compound, symmetry, case, theory, result
ordered Mg₀.₅Zn₀.₅Se, P3m1, uniaxially strained by -1% along [0001], r²SCAN, E_strained − E_unstrained 0.663 meV atom⁻¹; uniaxial stress σ (positive in tension) -0.795 GPa
Fe2NiPd, Cmmm, -, PBEsol+DMFT, largest local d moment surviving at long times in the paramagnet 2.460 μB; highest instantaneous on-site magnetic moment of the d electrons 2.716 μB